Simulation summary

With r2SCAN, we obtain for substitutional W on the Al site at the Σ3 (111)[11̄0] symmetric tilt grain boundary of CsCl-type NiAl (substitutional at the most open Al site, one solute per 0.57 nm²) (remark: not checked against measurements) a segregation energy from a substitutional site in bulk NiAl (negative if bound) of -0.71 eV.